{"compound": "silver subfluoride (Ag2F)", "system": "C_F, 25% C", "method": "DFT-PBEsol", "unit-cell edge length a [Å]": 3.026, "c-axis length [Å]": 5.441, "mean dopant–neighbour distance over the 6 closest atoms [Å]": 2.262, "change in average atomic volume [%]": -0.037}
{"compound": "ordered Sn0.25Ge0.625Si0.125", "space_group": "P3m1, no. 156", "system": "As_Sn (next to 3 Ge and 1 Si), 1 in 8", "method": "DFT-PBEsol", "unit-cell edge length a [Å]": 4.140, "c-axis length [Å]": 13.52, "mean dopant–neighbour distance over the 4 closest atoms [Å]": 2.505, "change in average atomic volume [%]": -0.865}
{"compound": "ScAlAs2", "space_group": "R-3m, no. 166", "system": "S_As, 25% S", "method": "DFT-PBE", "unit-cell edge length a [Å]": 3.758, "c-axis length [Å]": 19.08, "mean dopant–neighbour distance over the 6 closest atoms [Å]": 2.741, "change in average atomic volume [%]": -1.284}
{"compound": "Pt3Zn3Al2", "space_group": "Pm, no. 6", "system": "Si_Al (12-fold site), 1 in 8", "method": "DFT-r2SCAN", "unit-cell edge length a [Å]": 5.325, "b-axis lattice constant [Å]": 4.070, "c-axis length [Å]": 5.349, "mean dopant–neighbour distance over the 12 closest atoms [Å]": 2.731, "change in average atomic volume [%]": -0.002}
{"compound": "Al3Ag", "space_group": "Pm-3m, no. 221", "method": "DFT-PBEsol", "unit-cell edge length a [Å]": 4.034, "volumetric mass density [g/cm3]": 4.776, "nearest-neighbor distance averaged over all atoms [Å]": 2.852, "shortest interatomic contact [Å]": 2.852}
{"compound": "TiRuSi", "space_group": "Pnma, no. 62", "system": "Al_Si, 25% Al", "method": "DFT-PBE", "unit-cell edge length a [Å]": 6.077, "b-axis lattice constant [Å]": 4.084, "c-axis length [Å]": 7.176, "mean dopant–neighbour distance over the 9 closest atoms [Å]": 2.664, "change in average atomic volume [%]": 1.840}
{"compound": "ordered Hf0.5Ti0.5Si", "space_group": "Pmc21, no. 26", "system": "Zr_Ti, 12.5% Zr", "method": "DFT-PBE", "unit-cell edge length a [Å]": 3.728, "b-axis lattice constant [Å]": 5.166, "c-axis length [Å]": 6.782, "mean dopant–neighbour distance over the 7 closest atoms [Å]": 2.756, "change in average atomic volume [%]": 1.079}
{"compound": "Hf3S3Te2Se", "space_group": "P31m, no. 157", "method": "PBE+D3(BJ)", "unit-cell edge length a [Å]": 6.431, "c-axis length [Å]": 6.181, "volumetric mass density [g/cm3]": 7.244, "nearest-neighbor distance averaged over all atoms [Å]": 2.622, "avg. interlayer spacing [Å]": 6.181}
{"compound": "TaWMoN3", "space_group": "R3, no. 146", "system": "Pb_W, under +0.75% of biaxial strain in the (0001) plane, 1 in 4", "method": "DFT-PBE", "unit-cell edge length a [Å]": 5.068, "c-axis length [Å]": 8.852, "mean dopant–neighbour distance over the 6 closest atoms [Å]": 2.464, "change in average atomic volume [%]": 3.207}
{"compound": "TaFeBi", "space_group": "F-43m", "method": "DFT-r2SCAN", "unit-cell edge length a [Å]": 6.041, "volumetric mass density [g/cm3]": 13.43, "nearest-neighbor distance averaged over all atoms [Å]": 2.616, "average distance between Bi and its 4 nearest neighbours [Å]": 2.616}
{"compound": "TiNbN2", "space_group": "Pmm2, no. 25", "method": "DFT-PBE", "unit-cell edge length a [Å]": 2.793, "b-axis lattice constant [Å]": 2.929, "c-axis length [Å]": 5.082}
{"compound": "LiCuH2", "space_group": "I-42d", "method": "DFT-PBE", "unit-cell edge length a [Å]": 4.271, "c-axis length [Å]": 7.551, "volumetric mass density [g/cm3]": 3.496, "nearest-neighbor distance averaged over all atoms [Å]": 1.733, "shortest interatomic contact [Å]": 1.678}
{"compound": "RuAl2", "space_group": "I4/mmm, no. 139", "method": "DFT-PBE", "unit-cell edge length a [Å]": 3.150, "c-axis length [Å]": 8.468}
{"compound": "PbSnSTe", "space_group": "R3m, no. 160", "method": "DFT-PBE", "unit-cell edge length a [Å]": 4.388, "c-axis length [Å]": 21.60}
{"compound": "MgCdZnO3", "space_group": "P3m1", "method": "DFT-PBEsol", "unit-cell edge length a [Å]": 3.098, "c-axis length [Å]": 7.701}
{"compound": "GeSi3", "space_group": "Fmm2", "method": "DFT-PBEsol", "unit-cell edge length a [Å]": 3.884, "b-axis lattice constant [Å]": 9.455, "c-axis length [Å]": 9.564}